Computed values

r²SCAN run on NiMnNp2S5 (space group Cmc21) finished: sizes of spin moments (with spin-orbit coupling, Ni) = 0.92 μB, sizes of spin moments (with spin-orbit coupling, Mn) = 4.23 μB, sizes of spin moments (with spin-orbit coupling, Np) = 3.39 μB, net spin moment (with spin-orbit coupling) = 10.74 μB per formula unit
r2SCAN+rVV10 run on K₂CePu₂S₆ (space group C2/m, #12) finished: sizes of spin moments (with spin-orbit coupling, Ce) = 0.70 μB, sizes of spin moments (with spin-orbit coupling, Pu) = 4.31 μB, net spin moment (with spin-orbit coupling) = 9.68 μB per formula unit